The reaction O-H* + Ru(EtCp)2 → O-Ru(EtCp)* + EtCpH (Ru(EtCp)2 = bis(ethylcyclopentadienyl)ruthenium) at a full inhibitor layer of butanal (bound by butanal + H* → C4H9O*; 3.0 per nm²) on hydroxylated m-ZrO2(-111) with 4.5 × 10¹⁴ bridging OH/cm² (lateral cell area: 1.33 nm²) was studied in ωB97M-V//r2SCAN+rVV10 (remark: not checked against measurements; from a constrained structure, not a true saddle), where its E_TS − E(separated reactants) equals 3.44 eV, its activation energy from the adsorbed state equals 4.30 eV and its transition-state energy difference between the inhibited and uninhibited surfaces (inhibited − uninhibited, each at its best site) equals 2.43 eV.